First-principles data

Q: What does vdW-DF-cx give for ScSbSe3 (R3m, no. 160)?
A: The cell volume per atom is 24.9 Å³/atom.

Q: What does DFT-LDA give for ZnPd3 (110) (P4/mmm, no. 123)?
A: The vacuum work function is 5.34 eV.

Task: estimate the r²SCAN+rVV10, Reuss's bound at 300 K result for beryllium selenate (I-4, no. 82).
Answer: bulk modulus (Reuss bound) at 300 K calculated with r²SCAN 31.2 GPa

Q: What does r²SCAN+rVV10 give for AlCsTe2 (I4/mcm, no. 140)?
A: The density is 4.72 g/cm³ and the E_coh is 3.36 eV atom⁻¹.

Q: What does r2SCAN meta-GGA give for Ni7LuO12 (Im-3, no. 204)?
A: The computed E_gap is 0.00 eV.

Q: What does r2SCAN meta-GGA give for indium(II) oxide (I4/mmm, no. 139)?
A: The ion-clamped dielectric constant (r²SCAN) is 5.24.

Q: What does HSE06 hybrid DFT give for AuKTe (P6_3/mmc, no. 194)?
A: The density is 6.30 g/cm³ and the formation energy ΔEcp relative to the most competing phases is -40 meV/atom.

Q: What does r²SCANh give for SrHg3Ti4O12 (R3)?
A: The ε∞ is 6.20, the lowest optical phonon frequency at Γ is 42 cm^-1 and the ω_max(Γ) with LO–TO splitting is 765 cm^-1.